DFT results

compound & space group & system & theory & remark & electron affinity χ [eV] \\
\hline
ZrBrCl & - & neutral Cl vacancy in a sheet, 36-atom cell & PBEsol & - & 3.87 \\
ordered Mg0.2Cd0.8Se0.4Te0.6(11-20) surface & R3m, no. 160 & film 8.9 angstroms in thickness & r2SCAN & - & 3.90 \\
Sc2Se3 & - & 2D form & r²SCAN+rVV10 & - & 4.89 \\
RbNaSe(100) surface & P4/nmm, no. 129 & film 7.2 angstroms in thickness & HSEsol & - & 2.00 \\
LiCdI3 & C2/m, no. 12 & 2D form, thickness of 2 layers & r²SCAN+D3(BJ) & - & 3.40 \\
Ca3VN3(001) surface & Cmcm, no. 63 & film 12.5 angstroms in thickness & PBEsol & - & 2.70 \\
InAlS3 & - & P-on-S substitution (PS) (site 1 of 3) in a sheet, site fraction 1/24 & HSE06 & doubtful & 5.19 \\
ScTlGeBr6(11-20) surface & P312, no. 149 & film 7.0 angstroms in thickness & HISS+SOC & - & 3.33 \\
RaSr2F6(100) surface & I4/mmm, no. 139 & film 6.3 angstroms in thickness & PBEsol & - & 0.99 \\
SnGe4Si & Cm & (010) surface, 8.2 Å film, hydrogen-capped & HSE06 & - & 3.11 \\
CsBF4(010) surface & Pnma, no. 62 & film 8.7 angstroms in thickness & HSE06 & - & 1.03 \\
RhAsS(001) surface & P213, no. 198 & film 11.5 angstroms in thickness & HSE06 & - & 4.54 \\
GaAlSeS & P3m1 & sheet, 2 layers & rVV10 & doubtful & 3.60 \\
BeCdSe2 & Pmn21 & (100) surface, 5.8 Å film & r²SCAN+SOC & - & 3.56 \\
InGa2Te3 & Cm, no. 8 & 2D form, number of layers: 1 & HSE06+D3(BJ) & - & 3.33 \\
HfSeTe & Cm, no. 8 & 2D form, number of layers: 1 & HISS & doubtful: this k-mesh is coarse for a metal & 4.73 \\
TlPO3(001) surface & P21/c, no. 14 & film 18.1 angstroms in thickness & r2SCAN & - & 2.49 \\
PtTe & - & thin (101)-oriented layer, ≈14 Å thick, Te → Se substitution at the outermost Te sites & SOGGA & - & 4.98 \\
CaAs(10-10) surface & P-62m, no. 189 & film 4.5 angstroms in thickness & r2SCAN & - & 2.46 \\
Ag2PbBr4(110) surface & C2/m, no. 12 & film 12.7 angstroms in thickness & HSE06 & - & 3.31 \\
V2CdCl6 & C2/m, no. 12 & 2D form, thickness of 2 layers & HSE06 & not the ground state & 2.98 \\
AlPSiS & - & 2D form & PBEsol & doubtful & 4.39 \\
KScSeTe(11-20) surface & R3m, no. 160 & film 6.1 angstroms in thickness & LDA & - & 3.54 \\
La2MnNiO6 & P21/c & (010) surface, 8.1 Å film & HSE06 & - & 4.16 \\
La2SnI2 & P-3m1, no. 164 & 2D form, thickness of 3 layers & LDA & - & 4.67 \\
ordered Mg0.25Cd0.25Zn0.5Te(11-20) surface & P3m1, no. 156 & film 4.4 angstroms in thickness & PBEsol & - & 3.11 \\
Li2WO4-IV(001) surface & - & film 12.5 angstroms in thickness & r²SCAN+D3(BJ) & - & 3.19 \\
SrI2 & R-3m, no. 166 & 2D form, number of layers: 1 & r²SCAN+D4 & - & 2.44 \\
CdHg3ZnTe5 & Imm2 & (100) surface, 6.8 Å film & r2SCAN & - & 4.01 \\
YSc4AlN6(100) surface & C2/m, no. 12 & film 14.2 angstroms in thickness & HSE06 & - & 2.54 \\
KMnF4(010) surface & P21/c, no. 14 & film 7.7 angstroms in thickness & PBEsol & - & 3.84 \\
ordered MgS0.5Se0.5(010) surface & Pmmn, no. 59 & film 10.6 angstroms in thickness & SCAN & - & 2.66 \\